Computed values

## tetragonal tungsten silicide (space group I4/mmm, no. 139), (110) surface plane, 11.3 Å thick film
DFT (PBEsol) results
surface energy: 2.6 J/m2

## HfSe4Ti (space group C2/m, no. 12), freestanding sheet, 1 layer thick
DFT (PBEsol) results
theoretical band gap: 0.0 eV

## Mo2Co2Ni (space group I4/mmm), (110) surface, 7.4 Å film
DFT (r2SCAN) results
net moment: 0.7 μB/atom

## Y2O2Te (yttrium oxytelluride) (space group I4/mmm, no. 139), Vac_O^{×}, 25-atom supercell, referenced to the pure elements
MACE-MPA-0 (machine-learned potential) results
defect formation energy: 6.2 eV

## rock-salt InN (space group Fm-3m), (001) surface, 11.6 Å film
DFT (PBEsol) results
work function: 4.3 eV

## NbO5Ta (space group P21/m, no. 11), (010) surface plane, 9.6 Å thick film
DFT (PBE) results
theoretical band gap: 2.0 eV

## cubic argentous oxide (space group Pn-3m, no. 224), (111) surface plane, 10.9 Å thick film
HSEsol results
ionization energy: 5.8 eV

## BaF2I2Sr (space group P21/m, no. 11), (010) surface plane, 4.6 Å thick film
DFT (PBEsol) results
theoretical band gap: 4.5 eV

## AgNi2Sn (space group Fm-3m, no. 225), Cu_Ni, site fraction 1/16
DFT (LDA) results
density of states within about 0.4 eV of the Fermi level: 0.574 states/eV per atom

## CrB-type SrSi (space group Cmcm), (001) surface, 12.2 Å film
PET-OMAD-S (machine-learned potential) results
surface energy: 0.7 J/m2

## Al2AsSb (space group P3m1), (11-20) surface, 8.4 Å film
DFT (PBEsol) results
surface energy: 0.6 J/m2

## Th3Y (space group Pm-3m, no. 221), (111) surface plane, 5.7 Å thick film
DFT (PBEsol) results
work function: 3.6 eV

## alpha-argentic fluoride (space group Pbca, no. 61), freestanding sheet, 2-layer
rev-vdW-DF2 results
cleavage energy: 0.5 J/m2

## IrNiSi2 (space group Pmn21, no. 31), (100) surface plane, 5.2 Å thick film
MACE-MPA-0 (machine-learned potential) results
surface energy: 1.9 J/m2

## Ge9Si5 (space group Cm, no. 8), Si_Ge^{×} (site 7 of 9), 42-atom simulation cell, Ge-rich chemical potentials
PET-OMat-S (machine-learned potential) results
defect formation energy: -0.1 eV

## 4H-zinc(II) sulfide, Al_Zn (site 1 of 2), site fraction 1/16
DFT (PBE) results
lattice constant a: 3.869 Å
lattice constant c: 12.64 Å
mean distance from the doped site to its 4 nearest neighbours: 2.317 Å
change in volume per atom: 1.435 %

## Al4GaPSb4 (space group R3m, no. 160), (11-20) surface plane, 8.5 Å thick film
DFT (r2SCAN) results
electron affinity: 4.2 eV

## MoTe4W (space group C2/m, no. 12)
DFT (LDA) results
remark: doubtful: it includes the strain energy of another functional's geometry
energy of formation: -0.2 eV/atom

## MoS6Se2W3 (space group Cm, no. 8), freestanding sheet, 2-layer
HSE06@PBE results
theoretical band gap: 1.7 eV

## MoW2 (space group I4/mmm, no. 139), (001) surface plane, 4.7 Å thick film
DFT (PBEsol) results
surface energy: 4.5 J/m2

## luzonite-type As4GaIn3 (space group P-43m, no. 215), Ga_As^{×}, 32-atom host supercell
HSE03 results
largest spin moment on one atom: 0.260 μB

## PaBr4 (protactinium(IV) bromide) (space group I41/amd, no. 141)
DFT (PBEsol) results
net moment: 0.2 μB/atom

## B2 KCl (space group Pm-3m), (110) surface, 13.6 Å film
DFT (PBE) results
mean distance to the nearest neighbour: 3.285 Å
distance between the film's outermost nuclei: 10.86 Å
shortest distance between two atoms: 3.255 Å

## MgO4Sn3 (space group Pmm2, no. 25), freestanding sheet, 2-layer
HSE06@PBE results
theoretical band gap: 1.7 eV